According to r²SCAN+rVV10, Sb3 Sr2 (P2$_{1}$/c) has a K/G of 1.64, a longitudinal sound velocity of 3.47 km/s, a transverse sound velocity of 2.01 km/s, an average speed of sound of 2.23 km/s, a T$_{Debye}$ of 207 K and a minimum phonon thermal conductivity of 0.40 W/m-K.
According to r²SCAN, In4 Pt4 Sr3 (Immm) (remark: metallic, and in good metals electrons carry most of the heat) has a K/G of 3.97, a longitudinal sound velocity of 3.31 km/s, a transverse sound velocity of 1.44 km/s, an average speed of sound of 1.63 km/s, a T$_{Debye}$ of 169 K and a minimum phonon thermal conductivity of 0.42 W/m-K.
At the r²SCAN level, C1 Ga1 Hf3 (Cmcm) (remark: metallic, and in good metals electrons carry most of the heat) shows a K/G of 1.42, a longitudinal sound velocity of 5.02 km/s, a transverse sound velocity of 3.03 km/s, an average speed of sound of 3.35 km/s, a T$_{Debye}$ of 388 K and a minimum phonon thermal conductivity of 0.93 W/m-K.
According to r²SCAN, Au1 In4 Pt2 (R$\bar{3}$m) (remark: metallic, and in good metals electrons carry most of the heat) has a K/G of 4.68, a longitudinal sound velocity of 3.34 km/s, a transverse sound velocity of 1.36 km/s, an average speed of sound of 1.54 km/s, a T$_{Debye}$ of 165 K and a minimum phonon thermal conductivity of 0.43 W/m-K.
At the r²SCAN level, Co1 Cu1 Sc6 (I4/mmm) (remark: metallic, and in good metals electrons carry most of the heat) shows a K/G of 1.78, a longitudinal sound velocity of 5.53 km/s, a transverse sound velocity of 3.13 km/s, an average speed of sound of 3.48 km/s, a T$_{Debye}$ of 376 K and a minimum phonon thermal conductivity of 0.86 W/m-K.
According to r²SCAN, As1 Ga2 Pd8 (C2/m) (remark: metallic, and in good metals electrons carry most of the heat) has a K/G of 4.74, a longitudinal sound velocity of 4.33 km/s, a transverse sound velocity of 1.76 km/s, an average speed of sound of 1.99 km/s, a T$_{Debye}$ of 239 K and a minimum phonon thermal conductivity of 0.71 W/m-K.
At the r²SCAN level, Pt3 Rh1 Ti4 (Pm) (remark: metallic, and in good metals electrons carry most of the heat) shows a K/G of 2.92, a longitudinal sound velocity of 4.80 km/s, a transverse sound velocity of 2.33 km/s, an average speed of sound of 2.61 km/s, a T$_{Debye}$ of 310 K and a minimum phonon thermal conductivity of 0.83 W/m-K.
According to r²SCAN+U, Gd1 Ni1 O3 (R$\bar{3}$c) (remark: metallic, and in good metals electrons carry most of the heat) has a K/G of 2.43, a longitudinal sound velocity of 5.96 km/s, a transverse sound velocity of 3.07 km/s, an average speed of sound of 3.44 km/s, a T$_{Debye}$ of 464 K and a minimum phonon thermal conductivity of 1.4 W/m-K.
According to r²SCAN, Gd3 O7 Ta1 (Pnma) has a K/G of 1.74, a longitudinal sound velocity of 5.33 km/s, a transverse sound velocity of 3.04 km/s, an average speed of sound of 3.38 km/s, a T$_{Debye}$ of 421 K and a minimum phonon thermal conductivity of 1.1 W/m-K.
At the r²SCAN+rVV10 level, As2 Ba1 Sr1 (P$\bar{6}$2m) shows a K/G of 1.81, a longitudinal sound velocity of 3.91 km/s, a transverse sound velocity of 2.20 km/s, an average speed of sound of 2.45 km/s, a T$_{Debye}$ of 227 K and a minimum phonon thermal conductivity of 0.45 W/m-K.
According to r²SCAN, Ag2Mg2SeO6 (C2/m) has a K/G of 2.37, a longitudinal sound velocity of 5.10 km/s, a transverse sound velocity of 2.65 km/s, an average speed of sound of 2.97 km/s, a T$_{Debye}$ of 378 K and a minimum phonon thermal conductivity of 1.1 W/m-K.
At the r²SCAN level, As1 Pd5 (C2/m) (remark: metallic, and in good metals electrons carry most of the heat) shows a K/G of 3.63, a longitudinal sound velocity of 4.52 km/s, a transverse sound velocity of 2.03 km/s, an average speed of sound of 2.29 km/s, a T$_{Debye}$ of 275 K and a minimum phonon thermal conductivity of 0.78 W/m-K.
At the r²SCAN+rVV10 level, C$_{10}$H$_{9}$NO$_{5}$S (P$\bar{1}$) shows a K/G of 3.50, a longitudinal sound velocity of 3.13 km/s, a transverse sound velocity of 1.42 km/s, an average speed of sound of 1.61 km/s, a T$_{Debye}$ of 222 K and a minimum phonon thermal conductivity of 0.72 W/m-K.
According to r²SCAN, Ba2 Bi1 O6 V1 (Cmc2$_{1}$) has a K/G of 2.57, a longitudinal sound velocity of 3.44 km/s, a transverse sound velocity of 1.74 km/s, an average speed of sound of 1.95 km/s, a T$_{Debye}$ of 218 K and a minimum phonon thermal conductivity of 0.54 W/m-K.
At the r²SCAN level, In7GaO12 (C2/c) shows a K/G of 2.55, a longitudinal sound velocity of 6.13 km/s, a transverse sound velocity of 3.11 km/s, an average speed of sound of 3.49 km/s, a T$_{Debye}$ of 445 K and a minimum phonon thermal conductivity of 1.3 W/m-K.
At the r²SCAN level, Pd2 Tl1 (Pnma) (remark: metallic, and in good metals electrons carry most of the heat) shows a K/G of 4.42, a longitudinal sound velocity of 3.56 km/s, a transverse sound velocity of 1.48 km/s, an average speed of sound of 1.68 km/s, a T$_{Debye}$ of 193 K and a minimum phonon thermal conductivity of 0.54 W/m-K.